Computed values

Crystal & Case & Functional & Remark & Result \\
\hline
initially bare bixbyite In$_{2}$O$_{3}$(111) surface at an adsorbed HBr coverage of 0.6 nm⁻² & 1.78 nm² cell & r2SCAN+rVV10 & from a provisional projection & initial-state average ICOHP of the back bonds to O left unbroken, for surface In that gains 1 added Br neighbours -3.83 eV; final-state average ICOHP of the unbroken back bonds to O of surface In atoms having 1 added Br neighbors -3.53 eV \\
hydroxylated rutile SnO2(110), with 4.7 terminal OH and 4.7 bridging OH per nm², after replacing 4.7 OH per nm² by Cl & 1.29 nm² cell & r2SCAN+rVV10 & from a provisional projection; sensitive to the slab's thickness & initial-state average ICOHP of the back bonds to O left unbroken, for surface Sn that gains 1 added Cl neighbours -4.54 eV; final-state average ICOHP of the unbroken back bonds to O of surface Sn atoms having 1 added Cl neighbors -4.47 eV \\
m-HfO$_{2}$($\bar{1}$11) with 2.3 terminal and 2.3 bridging OH nm⁻², after Cl substitution of 0.8 OH nm⁻² & 1.31 nm² cell & r2SCAN+rVV10 & from a provisional projection & initial-state average ICOHP of the back bonds to O left unbroken, for surface Hf that gains 1 added Cl neighbours -4.13 eV; final-state average ICOHP of the unbroken back bonds to O of surface Hf atoms having 1 added Cl neighbors -4.37 eV \\
anatase TiO$_{2}$(001) with 4.7 terminal OH nm⁻², after F substitution of 3.1 OH nm⁻² & 1.28 nm² cell & r2SCAN+rVV10 & a rebuilt layer, which a real surface needn't reach; from a provisional projection & initial-state average ICOHP of the back bonds to O left unbroken, for surface Ti that gains 1 added F neighbours -4.25 eV; final-state average ICOHP of the unbroken back bonds to O of surface Ti atoms having 1 added F neighbors -4.30 eV \\
rearranged form of α-cristobalite SiO2(101) with NH2, after replacing 3.7 NH2 per nm² by Cl & 1.63 nm² cell & r2SCAN+rVV10 & from a provisional projection; the surface is metastable, as it has a lower form & initial-state average ICOHP of the back bonds to O left unbroken, for surface Si that gains 1 added Cl neighbours -8.89 eV; final-state average ICOHP of the unbroken back bonds to O of surface Si atoms having 1 added Cl neighbors -8.89 eV \\
initially bare a-InGaZnO$_{4}$ after replacement of 0.9 O/nm² with F (2 F per O replaced) & 1.16 nm² cell & r2SCAN+rVV10 & from a provisional projection; one patch of a glass that a learned potential made & initial-state average ICOHP of the back bonds to O left unbroken, for surface Ga that gains 2 added F neighbours -5.37 eV; final-state average ICOHP of the unbroken back bonds to O of surface Ga atoms having 2 added F neighbors -5.91 eV \\
initially bare MgO(100), after adsorbing 17.0 HF per nm² & 1.41 nm² cell & r2SCAN+rVV10 & a rebuilt layer, which a real surface needn't reach; from a provisional projection & bond-averaged ICOHP before surface treatment for the retained back bonds to oxygen of a raised surface magnesium atom binding 3 added F -1.41 eV; ICOHP_avg of retained Mg–O back bonds following the modification step (lifted surface Mg coordinated by 3 introduced F) -1.43 eV \\
α-MoO$_{3}$(010) (initially bare) after replacement of 5.4 O/nm² with 2 F per O & 1.29 nm² cell & r2SCAN+rVV10 & a rebuilt layer, which a real surface needn't reach; from a provisional projection; the slab may be too thin & bond-averaged ICOHP before surface treatment for the retained back bonds to oxygen of a raised surface molybdenum atom binding 3 added F -5.96 eV; ICOHP_avg of retained Mo–O back bonds following the modification step (lifted surface Mo coordinated by 3 introduced F) -5.86 eV \\
restructured, hydroxylated h-La$_{2}$O$_{3}$(0001) surface bearing OH, after OH-to-Cl exchange at 10.0 sites per nm² & 1.20 nm² cell & r2SCAN+rVV10 & a rebuilt layer, which a real surface needn't reach; from a provisional projection & bond-averaged ICOHP before surface treatment for the retained back bonds to oxygen of a raised surface lanthanum atom binding 4 added Cl -3.00 eV; ICOHP_avg of retained La–O back bonds following the modification step (lifted surface La coordinated by 4 introduced Cl) -5.01 eV \\
hydroxylated β-Ga$_{2}$O$_{3}$(010) slab with terminal and bridging OH densities of 5.8 and 5.8 nm⁻², respectively, plus 4.4 adsorbed HCl per nm² & 1.37 nm² cell & r2SCAN+rVV10 & from a provisional projection & initial-state average ICOHP of the back bonds to O left unbroken, for surface Ga that gains 1 added Cl neighbours -4.82 eV; final-state average ICOHP of the unbroken back bonds to O of surface Ga atoms having 1 added Cl neighbors -4.65 eV \\
hydroxylated (0001) surface of wurtzite ZnO with 5.6 nm⁻² bridging OH, after Br-for-OH exchange of 5.5 nm⁻² & 1.08 nm² cell & r2SCAN+rVV10 & from a provisional projection; the polar slab has an unscreened field & initial-state average ICOHP of the back bonds to O left unbroken, for surface Zn that gains 1 added Br neighbours -1.97 eV; final-state average ICOHP of the unbroken back bonds to O of surface Zn atoms having 1 added Br neighbors -1.98 eV \\
initially bare amorphous Al2O3, after replacing 0.9 O per nm² by 2 F each & 1.11 nm² cell & r2SCAN+rVV10 & a rebuilt layer, which a real surface needn't reach; from a provisional projection; one patch of a glass that a learned potential made; the slab may be too thin & initial-state average ICOHP of the back bonds to O left unbroken, for surface Al that gains 1 added F neighbours -5.39 eV; final-state average ICOHP of the unbroken back bonds to O of surface Al atoms having 1 added F neighbors -5.68 eV \\